With r2SCAN+U, we obtain for sodium copper oxide (Na2CuO2) (Immm) a stabilisation energy of spiral magnetic order with respect to the lowest-energy collinear order of 0.5 meV per magnetic atom, a spin rotation per unit length along the spiral propagation direction of 346 ° per nm, a pitch length of the magnetic spiral of 10 angstrom and a canting angle from collinear alignment of the spin spiral's closest spins that rotate relative to each other of 78 °. With r2SCAN+rVV10, we obtain for Sm2NiGeRu2O12 (P312) a stabilisation energy of spiral magnetic order with respect to the lowest-energy collinear order of 1.1 meV per magnetic atom, a spin rotation per unit length along the spiral propagation direction of 509 ° per nm, a pitch length of the magnetic spiral of 7 angstrom and a canting angle from collinear alignment of the spin spiral's closest spins that rotate relative to each other of 86 °. Calculations on Ba2Mn2F11 (P32) with r2SCAN+U yield a stabilisation energy of spiral magnetic order with respect to the lowest-energy collinear order of 0.0 meV per magnetic atom, a relative reduction in the energy cost of a spin twist due to competing magnetic couplings of 0.00 %, a canting angle from collinear alignment of the spin spiral's closest spins that rotate relative to each other of 0.00 ° and a spin rotation per unit length along the spiral propagation direction of 0 ° per nm. With r2SCAN+U, we obtain for manganese iron indium oxide (MnFeIn2O6) (R3m) a stabilisation energy of spiral magnetic order with respect to the lowest-energy collinear order of 9.9 meV per magnetic atom, a spin rotation per unit length along the spiral propagation direction of 369 ° per nm, a pitch length of the magnetic spiral of 10 angstrom and a canting angle from collinear alignment of the spin spiral's closest spins that rotate relative to each other of 62 °. Calculations on 2H-NbSe2 (P6_3/mmc) with r2SCAN+rVV10 yield a stabilisation energy of spiral magnetic order with respect to the lowest-energy collinear order of 0.0 meV per magnetic atom, a canting angle from collinear alignment of the spin spiral's closest spins that rotate relative to each other of 0.00 ° and a spin rotation per unit length along the spiral propagation direction of 0 ° per nm. Calculations on Fe2ZnAl3 (I4122) with DFT-r2SCAN yield a stabilisation energy of spiral magnetic order with respect to the lowest-energy collinear order of 0.0 meV per magnetic atom, a spin rotation per unit length along the spiral propagation direction of 0 ° per nm, a canting angle from collinear alignment of the spin spiral's closest spins that rotate relative to each other of 0.00 ° and a relative reduction in the energy cost of a spin twist due to competing magnetic couplings of 85 %. With DFT-r2SCAN, we obtain for barium iridium oxide (Ba3Ir2O9) (P6_3/mmc) a stabilisation energy of spiral magnetic order with respect to the lowest-energy collinear order of 1.0 meV per magnetic atom, a spin rotation per unit length along the spiral propagation direction of 414 ° per nm, a pitch length of the magnetic spiral of 9 angstrom and a canting angle from collinear alignment of the spin spiral's closest spins that rotate relative to each other of 60 °. With DFT-r2SCAN, we obtain for bismuth manganese oxide (BiMnO4) (I4_1/amd) a stabilisation energy of spiral magnetic order with respect to the lowest-energy collinear order of 0.8 meV per magnetic atom, a spin rotation per unit length along the spiral propagation direction of 312 ° per nm, a pitch length of the magnetic spiral of 12 angstrom and a canting angle from collinear alignment of the spin spiral's closest spins that rotate relative to each other of 50 °. Calculations on manganese iron fluoride (MnFeF5) (C2/c) with r2SCAN+U yield a stabilisation energy of spiral magnetic order with respect to the lowest-energy collinear order of 1.4 meV per magnetic atom, a spin rotation per unit length along the spiral propagation direction of 252 ° per nm, a pitch length of the magnetic spiral of 14 angstrom and a canting angle from collinear alignment of the spin spiral's closest spins that rotate relative to each other of 47 °. With r2SCAN+U, we obtain for ordered Sr3Zr0.5Ti1.5TcO9 (I4) a stabilisation energy of spiral magnetic order with respect to the lowest-energy collinear order of 0.0 meV per magnetic atom, a canting angle from collinear alignment of the spin spiral's closest spins that rotate relative to each other of 0.00 ° and a spin rotation per unit length along the spiral propagation direction of 0 ° per nm. With DFT-r2SCAN, we obtain for Mn6O6TeF6 (R-3) a stabilisation energy of spiral magnetic order with respect to the lowest-energy collinear order of 0.5 meV per magnetic atom, a spin rotation per unit length along the spiral propagation direction of 207 ° per nm and a pitch length of the magnetic spiral of 17 angstrom. With DFT-r2SCAN, we obtain for phi-Al10Mn3 a stabilisation energy of spiral magnetic order with respect to the lowest-energy collinear order of 0.0 meV per magnetic atom, a spin rotation per unit length along the spiral propagation direction of 0 ° per nm and a canting angle from collinear alignment of the spin spiral's closest spins that rotate relative to each other of 0.00 °. Calculations on copper iron gallium oxide (Cu5FeGa6O13) (P-6m2) with r2SCAN+U yield a stabilisation energy of spiral magnetic order with respect to the lowest-energy collinear order of 24.6 meV per magnetic atom, a spin rotation per unit length along the spiral propagation direction of 792 ° per nm, a pitch length of the magnetic spiral of 5 angstrom and a canting angle from collinear alignment of the spin spiral's closest spins that rotate relative to each other of 60 °. Calculations on ScTiOsO6 (P312) with r2SCAN+U yield a stabilisation energy of spiral magnetic order with respect to the lowest-energy collinear order of 2.3 meV per magnetic atom, a spin rotation per unit length along the spiral propagation direction of 571 ° per nm, a pitch length of the magnetic spiral of 6 angstrom and a canting angle from collinear alignment of the spin spiral's closest spins that rotate relative to each other of 36 °. Calculations on copper manganese iron oxide (Cu4MnFeO6) (Cm) with r2SCAN+U yield a stabilisation energy of spiral magnetic order with respect to the lowest-energy collinear order of 0.0 meV per magnetic atom, a spin rotation per unit length along the spiral propagation direction of 0 ° per nm, a canting angle from collinear alignment of the spin spiral's closest spins that rotate relative to each other of 0.00 ° and a relative reduction in the energy cost of a spin twist due to competing magnetic couplings of 45 %. With r2SCAN+U, we obtain for manganese tungsten oxide (Mn3WO6) (Ia-3) a stabilisation energy of spiral magnetic order with respect to the lowest-energy collinear order of 0.0 meV per magnetic atom, a spin rotation per unit length along the spiral propagation direction of 0 ° per nm and a canting angle from collinear alignment of the spin spiral's closest spins that rotate relative to each other of 0.00 °. With r2SCAN+U, we obtain for MgNiO2 (R-3m) a stabilisation energy of spiral magnetic order with respect to the lowest-energy collinear order of 0.0 meV per magnetic atom, a spin rotation per unit length along the spiral propagation direction of 0 ° per nm, a canting angle from collinear alignment of the spin spiral's closest spins that rotate relative to each other of 0.00 ° and a relative reduction in the energy cost of a spin twist due to competing magnetic couplings of 35 %. With DFT-r2SCAN, we obtain for SnFe2CdAg4O8 (C2/m) a stabilisation energy of spiral magnetic order with respect to the lowest-energy collinear order of 0.0 meV per magnetic atom, a relative reduction in the energy cost of a spin twist due to competing magnetic couplings of 40 %, a canting angle from collinear alignment of the spin spiral's closest spins that rotate relative to each other of 0.00 ° and a spin rotation per unit length along the spiral propagation direction of 0 ° per nm. Calculations on gadolinium tantalum oxide (GdTaO4) (P2_1/c) with DFT-r2SCAN yield a stabilisation energy of spiral magnetic order with respect to the lowest-energy collinear order of 0.0 meV per magnetic atom, a spin rotation per unit length along the spiral propagation direction of 0 ° per nm and a canting angle from collinear alignment of the spin spiral's closest spins that rotate relative to each other of 0.00 °. Calculations on sodium iron gallium oxide (NaFeGa4O8) (P2/m) with r2SCAN+U yield a stabilisation energy of spiral magnetic order with respect to the lowest-energy collinear order of 8.8 meV per magnetic atom, a spin rotation per unit length along the spiral propagation direction of 432 ° per nm, a pitch length of the magnetic spiral of 8 angstrom and a canting angle from collinear alignment of the spin spiral's closest spins that rotate relative to each other of 49 °. With DFT-r2SCAN, we obtain for strontium nickel nitride (SrNiN) (Pnma) a stabilisation energy of spiral magnetic order with respect to the lowest-energy collinear order of 0.0 meV per magnetic atom, a relative reduction in the energy cost of a spin twist due to competing magnetic couplings of 100 %, a canting angle from collinear alignment of the spin spiral's closest spins that rotate relative to each other of 0.00 ° and a spin rotation per unit length along the spiral propagation direction of 0 ° per nm. Calculations on V2In4Fe8CaO24 (P-3m1) with r2SCAN+U yield a stabilisation energy of spiral magnetic order with respect to the lowest-energy collinear order of 11.3 meV per magnetic atom, a spin rotation per unit length along the spiral propagation direction of 361 ° per nm, a pitch length of the magnetic spiral of 10 angstrom and a canting angle from collinear alignment of the spin spiral's closest spins that rotate relative to each other of 60 °. Calculations on Ge2ReO6 (P-31m) with DFT-r2SCAN yield a stabilisation energy of spiral magnetic order with respect to the lowest-energy collinear order of 1.9 meV per magnetic atom, a spin rotation per unit length along the spiral propagation direction of 546 ° per nm, a pitch length of the magnetic spiral of 7 angstrom and a canting angle from collinear alignment of the spin spiral's closest spins that rotate relative to each other of 79 °. With DFT-r2SCAN, we obtain for Th2MnFeCo2Si4 (P-4m2) a stabilisation energy of spiral magnetic order with respect to the lowest-energy collinear order of 0.0 meV per magnetic atom, a spin rotation per unit length along the spiral propagation direction of 0 ° per nm and a canting angle from collinear alignment of the spin spiral's closest spins that rotate relative to each other of 0.00 °.